First-principles data

r2SCAN predicts that Y2Mn3Ni (R-3m) has a calculated VBM–CBM gap of 0.00 eV.

r2SCAN gives Bi3OsO7 (P21) a bulk modulus of 114 GPa.

r2SCAN+rVV10 gives K2CuTiO4 (P-4n2) (remark: the magnetic order is undecided) a magnetic moment of 0.12 μB/atom.

r2SCAN gives monoclinic C₃Zr₄ (C2/m) a formation energy from the elements of -0.93 eV/atom.

r2SCAN gives Mn2MoGe (I4/mmm) a formation energy from the elements of -0.04 eV/atom.

r2SCAN+rVV10 gives triclinic GeS₃Se (P1) a magnetic moment of 0.00 μB/atom.

r2SCAN predicts that monoclinic LaN₄ScSr₃ (P2₁/c) has a formation energy from the elements of -1.15 eV/atom.

r2SCAN gives BeMo2CN2 (R3m) a density ρ of 7.13 g cm⁻³, an energy relative to competing phases of 37 meV per atom, an atomization energy per atom of 6.01 eV/atom and a density of states at the Fermi energy of 0.11 per eV per atom.

r2SCAN+U predicts that rhombohedral F₅MnNa₅O (R3m) has a density ρ of 3.12 g cm⁻³ and an energy relative to competing phases of 41 meV per atom.

r2SCAN gives monoclinic In₂O₅Si (C2/c) a magnetic moment of 0.00 μB/atom.

r2SCAN gives rhombohedral Al₂Fe₂Mn₂MoTa (R3̄m) a density ρ of 8.47 g cm⁻³, an atomization energy per atom of 4.73 eV/atom and a density of states at the Fermi energy of 0.587 per eV per atom.

r2SCAN gives tetragonal GeO₄Tc (I4₁md) a volume per atom of 10.3 Å³ per atom.

r2SCAN gives orthorhombic Ga₂La₅O₂ (Ima2) (remark: the magnetic order is undecided) a largest atomic magnetic moment of 0.03 μB, a saturation magnetization of 0.03 T and a magnitude of the spin polarisation of the Fermi-level density of states of 23 %.

r2SCAN linear response, Monte Carlo gives CrOsO4 (P2/c) (transition: Néel) a linear-response Néel temperature TN of 396 K.

r2SCAN predicts that Fe8B15C (P1) has a modulus of rigidity of 232 GPa and a Young's modulus of 560 GPa.

r2SCAN gives the (0001) facet of trigonal Cs₃IO₃Te (P3) a surface energy σ of 0.15 J m-2.

r2SCAN gives monoclinic CoCrP₃PdSr (P2₁/m) a calculated VBM–CBM gap of 0.00 eV.

r2SCAN predicts that orthorhombic O₃Sr₅ (Cmcm) has a density ρ of 3.70 g cm⁻³, an energy relative to competing phases of 31 meV per atom, an atomization energy per atom of 4.39 eV/atom and a density of states at the Fermi energy of 0.15 per eV per atom.

r2SCAN+rVV10 gives hexagonal Mn₂Nb₉S₆ (P6̄2m) a largest atomic magnetic moment of 1.28 μB, a saturation magnetization of 0.00 T, a magnitude of the spin polarisation of the Fermi-level density of states of 0.00 % and an energy of the lowest non-ferromagnetic order relative to the ferromagnetic state of -18 meV per magnetic atom.

r2SCAN+rVV10 gives orthorhombic P₄Ru₃Y (Cmcm) a density ρ of 6.87 g cm⁻³, an energy relative to competing phases of 355 meV per atom, an atomization energy per atom of 5.45 eV/atom and a density of states at the Fermi energy of 0.36 per eV per atom.

In experiments on AlFeO3 (orthorhombic, Pna21), the saturation moment per atom is 0.08 μB (powder, approximate, spontaneous magnetization per Fe). r2SCAN+U gives monoclinic AlFeO₃ (P2/c) a largest atomic magnetic moment of 3.88 μB, a saturation magnetization of 0.00 T and an energy of the lowest non-ferromagnetic order relative to the ferromagnetic state of -224.7 meV per magnetic atom.

r2SCAN+rVV10 gives triclinic Bi₄O₅S (P1̄) a calculated VBM–CBM gap of 2.02 eV.

r2SCAN+U gives rhombohedral Mo₂O₁₄Tc₃Th (R3̄m) a formation energy from the elements of -2.14 eV/atom.

r2SCAN+rVV10 gives orthorhombic AlC₃N₅ (Pnma) a volume per atom of 9.5 Å³ per atom.